Simulation summary

## Al (aluminum) (Fm-3m), under uniaxial tension along [111], all other stress components relaxed
r²SCAN results
lateral strain normal to both the tensile axis and [1-10] at 15% elongation: -2.5 %

## the gas-phase ion-pair formation e⁻ + Sc(OH)2 → Sc(OH)⁺ + OH⁻ + e⁻
ωB97M-V//ωB97X-D3(BJ) results
remark: not checked against measurements; unsure, as CCSD(T) disagrees
thermochemical threshold at 0 K: 9.51 eV

## loss of one Cl atom from adsorbed Al(C2H5)Cl to the surface, forming Al(C2H5)* and Cl*, on Al-terminated RuAl(100)
harmonic transition-state theory on rev-vdW-DF2 results
remark: this method missed its lab check on barriers
200 °C forward rate constant, log10(k/s⁻¹): 6.7
300 °C forward rate constant, log10(k/s⁻¹): 7.8
400 °C forward rate constant, log10(k/s⁻¹): 8.6
lg(k_rev/s⁻¹) at 300 °C, site-normalised, unit coverages: 10.7

## gaseous Ni(PMe3), name: (trimethylphosphine)nickel
B2GP-PLYP-D3(BJ)//ωB97X-D3(BJ) results
remark: not checked against measurements; the double hybrid and the other functionals disagree; a ground state's spin is unsure
first vertical ionization energy: 6.59 eV
adiabatic IP: 6.50 eV
adiabatic electron affinity (anion is a weakly bound complex of fragments): -1.07 eV

## BCl(a) → B(a) + Cl(a) dissociation step on the Mo(111) facet
harmonic transition-state theory on r²SCAN+rVV10//rev-vdW-DF2 results
remark: the same calculation in rev-vdW-DF2 missed its lab check on barriers; the saddle has no imaginary mode on a rigid slab; the saddle is mainly another motion than the bond's breaking
200 °C forward rate constant, log10(k/s⁻¹): 12.6
300 °C forward rate constant, log10(k/s⁻¹): 12.6
400 °C forward rate constant, log10(k/s⁻¹): 12.6
lg(k_rev/s⁻¹) at 300 °C, site-normalised, unit coverages: 3.5

## LaRhZn (Pnma), relaxed using the r2SCAN functional, b the shortest axis and c the longest
r²SCAN + SOC results
specific Sharvin conductance, (111) plane: 0.363 ×10¹⁵ S/m²

## clean C54-TiSi2(001), (ethylcyclopentadienyl)(pyrrolyl)ruthenium adsorbed, simulation cell cross-section 1.57 nm²
RPBE//r²SCAN+rVV10 results
remark: not checked against measurements; the adsorbed molecule has a nearly broken bond; the slab has a lower form
E_ads of the molecule (negative = bound): -2.06 eV

## gaseous WOI, name: iodooxotungsten
B2GP-PLYP-D3(BJ)//ωB97X-D3(BJ) results
remark: not checked against measurements
first vertical ionization energy: 8.48 eV
adiabatic IP: 8.02 eV

## N_O in amorphous In-Ga-Zn-O (In:Ga:Zn = 2:3:1), at an O site with original Ga–O bonds of 1.95 and 2.12 Å and In–O bonds of 2.13 and 2.30 Å, EF at the CBM, referenced to ½N2 and ½O2
HISS results
remark: a learned potential made the glass; not checked against measurements, and a related check on crystals missed; a single hole may be bound too weakly; one site in one model
defect formation energy, q = 0: 4.78 eV

## InF3(01-12) facet, top In atom (originally bonded to 6 F) carrying 1 H (the surface has 1 F fewer), 1.17 nm^2 surface supercell
r²SCAN+rVV10 results
remark: a state may be metastable
Bader charge on In: 2.10 e
outward displacement of the In atom: -0.04 Å
shortest In–surface bond length: 2.07 Å
number of remaining In–surface bonds: 5

## wurtzite aluminum nitride (P63mc), H_i defect, spin-polarized, total moment 0 μB at charge state +1 and 1 μB at charge state 0, not the lowest-energy structure but a metastable one at charge state 0
r²SCAN results
remark: one charge is never the lowest (negative U); such values missed their lab check
energy released on relaxing charge state +1 from the equilibrium geometry of charge state 0 to its own: 1.83 eV
Huang–Rhys factor in charge state +1, starting from the geometry of charge state 0: 32
effective phonon energy ħΩ in charge state +1, along the +1/0 configuration coordinate: 53 meV
effective phonon energy ħΩ in charge state 0, along the +1/0 configuration coordinate: 39 meV
0 K emission peak width (FWHM) for capture of a VBM hole by the 0 charge state: 0.70 eV

## gallium zinc oxide (amorphous, 1 Ga per 2 Zn), Zn atom (bonded to 4 O at 1.88 to 2.04 Å), quenched structure 1, no defects
r²SCAN with semicore states results
remark: such values missed their lab check; a learned potential made the glass
⁶⁷Zn quadrupolar coupling constant C_Q: -23.6 MHz

## OH-terminated amorphous HfO2 (6.7 OH nm⁻²), pyridine adsorbed, simulation cell cross-section 1.19 nm²
ωB97M-V//r²SCAN+rVV10 results
remark: not checked against measurements; one patch of a glass that a learned potential made
E_ads of the molecule (negative = bound): -1.47 eV

## zinc-blende gallium(III) arsenide (F-43m), Mg_Ga defect, N_defect = 1e20 cm^-3, charge state -1, free-carrier scattering omitted
r²SCAN + T-matrix and Boltzmann transport results
remark: this method missed its lab check on dopants that give free carriers; the defect's scattering is probably a little low
κL (300 K, defect IFC perturbation only): 31.0 W/(m K)

## body-centered cubic sodium, relaxed using the r2SCAN functional
r²SCAN results
resistivity–mean free path product, constant-λ approximation: 14.3 ×10⁻¹⁶ Ω m²

## beta-gallia, Be_Ga defect, at the 4i position with 4 O nearest neighbours at 1.85 Å on average
HSE results
remark: a charge may not be stable; the carriers may be the host's own; the host's gap may be too narrow; not checked against measurements
charge-state transition level (+2/+1) referenced to the VBM: 0.34 eV
charge-state transition level (+2/+1) under the CBM: 3.88 eV